According to ωB97M-V//ωB97X-D3(BJ), the gas-phase dissociative ionization e⁻ + Rh(C5Me5)(cod) → Rh(cod)⁺ + C5Me5 + 2 e⁻ (cod: 1,5-cyclooctadiene) (remark: not checked against measurements) has a thermochemical onset at 0 K of 9.91 eV. According to B2GP-PLYP-D3(BJ)//ωB97X-D3(BJ), the CHFI⁺ + F + 2e⁻ channel in electron ionization of gaseous CHF2I (remark: this method's mean absolute error is over its lab check's limit) has a thermochemical onset at 0 K of 12.93 eV. At the B2GP-PLYP-D3(BJ)//ωB97X-D3(BJ) level, the gas-phase dissociative ionization e⁻ + Ir(acac)(chd) → Ir(chd) + acac⁺ (rearranged) + 2 e⁻ (acac: acetylacetonato, chd: 1,3-cyclohexadiene) (remark: not checked against measurements) shows a thermochemical onset at 0 K of 13.72 eV. According to B2GP-PLYP-D3(BJ)//ωB97X-D3(BJ), the gas-phase dissociative ionization e⁻ + IrMe(CO)2 → Ir(CO)2 + CH3⁺ + 2 e⁻ (remark: not checked against measurements) has a thermochemical onset at 0 K of 12.17 eV. At the PBE0-D3(BJ)//ωB97X-D3(BJ) level, the gas-phase dissociative ionization e⁻ + MoCpCl2 → MoCpCl⁺ + Cl + 2 e⁻ (remark: not checked against measurements) shows a thermochemical onset at 0 K of 10.41 eV. At the B2GP-PLYP-D3(BJ)//ωB97X-D3(BJ) level, the gas-phase dissociative electron attachment e⁻ + AlMe2(OAc) → AlMe(OAc) + CH3⁻ (remark: not checked against measurements) shows a thermochemical onset at 0 K of 3.68 eV. According to B2GP-PLYP-D3(BJ)//ωB97X-D3(BJ), the gas-phase dissociative ionization e⁻ + TeH(NEtMe) → TeH⁺ + NEtMe + 2 e⁻ (remark: not checked against measurements) has a thermochemical onset at 0 K of 10.64 eV. At the r2SCAN-D4//ωB97X-D3(BJ) level, the gas-phase ion-pair formation e⁻ + InMe2(CH2tBu) → InMe2⁻ + CH2tBu⁺ (rearranged) + e⁻ (remark: not checked against measurements) shows a thermochemical onset at 0 K of 7.61 eV.